Compound & System & Method & Remark & Result \\
\hline
amorphous Zn2SiO4 & reaction Si-O + H2O → Si-OH + H-O of one molecule with one Si-O bond, at one 1.66 Å bond picked as typical, with the attacked Si bonded to 4 O, and the leaving O to 2 Si and 1 Zn at angles of 120° and 121° to the bond, in the product & r²SCAN+rVV10 & a learned potential made the glass; other bonds change too & internuclear distance r between the attacked silicon and the leaving oxygen 2.99 angstrom; r(Si_attacked–O_molecule) 1.62 angstrom; distance between the O of the molecule and the transferred H 2.35 angstrom; separation between the departing oxygen and the hydrogen being transferred 1.11 angstrom \\
(0001)-oriented β-Si3N4 with surface concentrations of 6.0 × 10¹⁴ NH2/cm² and 6.0 × 10¹⁴ NH/cm² & N atom (in C4H11NSi; bonded to 2 C and Si) of the adsorbed product of the step N-SiH2(NEt2)* + H → N-SiH2(NEtCHMe)* + H2 (earlier: SiH2(NEt2)2 binds at N-H and loses NEt2 as HNEt2), coverage 0.67 per nm² & r²SCAN ΔSCF on r²SCAN+rVV10 geometries & not checked against measurements; the product may have lower forms & core-level N 1s binding-energy shift (relative to N bonded to 2 C and Si in gaseous SiH2(NEt2)2) -0.61 eV; initial-state part of the N 1s shift (relative to N bonded to 2 C and Si in gaseous SiH2(NEt2)2) 0.30 eV; final-state (screening) part of the N 1s shift (relative to N bonded to 2 C and Si in gaseous SiH2(NEt2)2) -0.91 eV \\
amorphous indium gallium zinc oxide with an atomic ratio of In:Ga:Zn = 3:1:1 & In atom (neighbours O at 2.04, 2.22, 2.23, 2.32 and 2.43 Å; H at 1.80 Å; nearest metal Ga at 2.93 Å; 1.8 Å from the defect) at an O vacancy holding one H (charge +1; as H on metal; the missing O was bonded to 2 In and 1 Zn; nearest metals In at 1.8 Å, Zn at 1.9 Å, In at 2.1 Å, In at 3.3 Å and Zn at 3.4 Å) & HSE06 ΔSCF on r²SCAN geometries & not checked against measurements; a learned potential made the glass; includes a lasting rearrangement of the glass; without the cell's charged background, about 0.2 eV higher per unit of positive charge & In 3d BE shift vs. mean In BE of the defect-free film 0.12 eV \\
a free-standing (100) film of 6 cation layers cut from antipolar orthorhombic (Pbca) HfO2 & indexed on a 10.0 × 5.2 × 5.0 Å cell, with 2 × (O replaced by NH) on each face per 26 Å² cell & one-shot HSE06 on r²SCAN+rVV10 orbitals and geometries & not checked against measurements; sensitive to the arrangement of H & ionisation potential shift relative to the clean slab (measured from the bulk valence band maximum, averaged over the two faces) -1.64 eV \\
HfF4(100) with an extra HfF4 formula unit & ligand transfer F* + Hhfac → hfac* + HF, which hands hfac to the added Hf atom (originally bonded to 6 F), 1.52 nm² cell & r²SCAN+rVV10 & - & r(O-Hf) at the TS, bond formed 1.99 angstrom; r(H-F) at the TS, bond formed 0.96 angstrom; interatomic H-O distance in the activated complex (bond cleaved by the reaction) 2.09 angstrom; interatomic F-Hf distance in the activated complex (bond cleaved by the reaction) 2.24 angstrom; lower bound on the barrier's imaginary frequency along the reaction coordinate at the transition state 215 cm-1 \\
Σ17 (334)[1-10] symmetric tilt grain boundary in bcc W & - & DFT (r2SCAN) & - & d_min(W-W) 2.45 angstrom \\
zincblende GaN with 33.3% Sc cation substitution & stress-free, one quasi-random Ga32Sc16N48 cell & DFT-PBEsol & not checked against measurements & ΔE relative to wurtzite 33.7 meV per formula unit \\
clean Cu(111) & reaction Ta(NMe2)5 → Ta(NMe2)4* + NMe2* (Ta(NMe2)5 = pentakis(dimethylamido)tantalum) at a full inhibitor layer of acetic acid (bound by AcOH → C2H3O2* + ½ H2; 6.7 per nm²), less one molecule per cell,, 1.48 nm² cell, gas at 10 Pa & transition-state theory on optB88-vdW//r²SCAN+rVV10 & not checked against measurements; a surface atom is drawn up, over an unknown barrier; no saddle was found; the inhibitors move aside, over an unknown barrier; the product can fall back, so it assumes a further step that takes 1 s; the products lie above the transition state; with estimated vibrations & log10 of the net rate per site in s⁻¹ at 150 °C, for this reaction in the absence of competing ones -34.2; log10 of the net rate per site in s⁻¹ at 250 °C, for this reaction in the absence of competing ones -30.6; log10 of the net rate per site in s⁻¹ at 350 °C, for this reaction in the absence of competing ones -28.1 \\
N occupying the oxygen site in a-In2O3 & at an O site originally bonded to In at 2.09 Å, In at 2.14 Å, In at 2.17 Å & DD-PBE0 & a learned potential made the glass; not checked against measurements, and a related check on crystals missed; one site in one model & charge-state transition level (+/−) under the CBM 0.13 eV; charge-state transition level (+/−) referenced to the VBM 2.48 eV \\
SiO* → O* + Si* on the Si-terminated C54-TiSi2(111) surface & - & r²SCAN+rVV10//rev-vdW-DF2 & not checked against measurements; the surface itself rearranges & ΔrE for separately adsorbed species -0.20 eV \\
amorphous In-Zn oxide (In:Zn = 1:1) & Zn atom (bonded to 4 O; 3.93 Å from the defect) at interstitial H (charge -1; as a hydroxyl; nearest metals Zn at 2.5 Å, In at 2.6 Å, In at 2.7 Å, Zn at 2.8 Å and In at 2.8 Å) & HSE06 on r²SCAN geometries & such values missed their lab check; a learned potential made the glass; it may ionize in a larger cell; metals trap two of the electrons, and in HSE06 such forms are almost never as stable as charge +1; includes a lasting rearrangement of the glass & ⁶⁷Zn C_Q 24.0 MHz \\
adsorbed atomic P on Si-terminated Mo3Si(110) & - & rev-vdW-DF2 & this method missed its lab check & E_f (vs. PH3(g), H2(g)) -1.32 eV \\
amorphous InGaZnO4 of low density (5.53 g/cm³) & Ga atom (bonded to 4 O; 3.93 Å from the defect) at interstitial H (charge +1; as a hydroxyl; nearest metals Ga at 2.3 Å, Zn at 2.6 Å, Zn at 2.9 Å, Zn at 3.6 Å and Zn at 3.6 Å) & LAK on r²SCAN geometries & such values missed their lab check; a learned potential made the glass; includes a lasting rearrangement of the glass & ⁷¹Ga QCC (C_Q) 17.0 MHz \\
C interstitial at SiO2/4H-SiC interfaces on the two polar faces & 0.5 Å into the 4H-SiC from interface 1, the Si face, (0001), of 4H-SiC against SiO2, bonded to 2 C + 1 Si at charge +2, bonded to 1 C + 3 Si at charge -2 & DFT (r2SCAN) & one site in one model; a lower state of another sort isn't counted; the same calculation in HSE06 missed its lab check & defect level (0/-1) above EV of 4H-SiC 2.02 eV \\
dissociative electron ionisation of isolated Ge(SiH3)3 (products: Ge(SiH3)2, SiH3⁺, 2 e⁻) & - & r²SCAN-D4//ωB97X-D3(BJ) & not checked against measurements & thermochemical reaction threshold ΔE(0 K) 10.77 eV \\
clean (110)-oriented RuAl surface & surface Ru atom (bonded to 6 Al and 4 Ru, and to C of the adsorbate; 0.1 Å above the adsorbate-free surface's top heavy atom) beside intact adsorbed Mo(CO)6, coverage 1.00 per nm² & r²SCAN on r²SCAN+rVV10 geometries & at best metastable, as a reacted form is lower & ground-state Bader charge of Ru -1.35 e; Ru Bader charge (core-hole state, incl. hole charge) -1.29 e \\